DFT results

Within r2SCAN, a neutral vacant selenium site in Si2Se (Cmcm, orthorhombic) is found to have a net moment change per monovacancy (ΔM_vac) of 0.19 μ_B.
Within r2SCAN, a neutral vacant silver site in BaAgP (barium silver phosphide) (P63/mmc, hexagonal) is found to have a net moment change per monovacancy (ΔM_vac) of 0.00 μ_B.
A neutral Ti vacancy in Ti2NbSi (Cmcm) was studied in r2SCAN, where its net moment change per monovacancy (ΔM_vac) equals 0.00 μ_B.
Within r2SCAN, a neutral vacant oxygen site in Y2HfO5 (yttrium hafnium oxide) (Cmcm, orthorhombic) is found to have a net moment change per monovacancy (ΔM_vac) of 0.00 μ_B.
Within r2SCAN+rVV10, a neutral vacant iodine site in AgAuI4 (silver gold iodide) (C2/c, monoclinic) is found to have a net moment change per monovacancy (ΔM_vac) of 1 μ_B.
Within r2SCAN, a neutral Zn vacancy in Mg3ZnTe4 (I-42m) is found to have a net moment change per monovacancy (ΔM_vac) of 2 μ_B.
A neutral vacant selenium site in telluronevskite (Bi3TeSe2) (P-3m1, trigonal) was studied in r2SCAN+rVV10, where its net moment change per monovacancy (ΔM_vac) equals 0.00 μ_B.
A neutral vacant oxygen site in niobium monoxide (Pm-3m, cubic) was studied in r2SCAN, where its net moment change per monovacancy (ΔM_vac) equals 0.00 μ_B.
A neutral O vacancy in BaNdInO4 (P21/c) was studied in r2SCAN (remark: 4f moments left out), where its net moment change per monovacancy (ΔM_vac) equals 0.00 μ_B.
Within r2SCAN, a neutral vacant nitrogen site in orthorhombic zinc germanium nitride is found to have a net moment change per monovacancy (ΔM_vac) of 1 μ_B.
A neutral vacant nitrogen site in beta-calcium nitride was studied in r2SCAN (remark: unsure), where its net moment change per monovacancy (ΔM_vac) equals 0.00 μ_B.
A neutral Co vacancy in La3Co2Al3 (C2/m) was studied in r2SCAN, where its net moment change per monovacancy (ΔM_vac) equals 0.00 μ_B.